Calculated properties

crystal, case, method, remark, "energy change from the bare film (per O replaced by NH, taking up NH3 and giving off H2O, negative if favorable) [eV]"
"freestanding HfO2 membrane with (001) faces and 6 cation layers, derived from the antipolar orthorhombic Pbca polymorph", "indexed on a 10.0 × 5.2 × 5.0 Å cell, with 2 × (O replaced by NH) on each face per 52 Å² cell", LDA on r²SCAN+rVV10 geometries, not checked against measurements; the bare film is only metastable, 0.528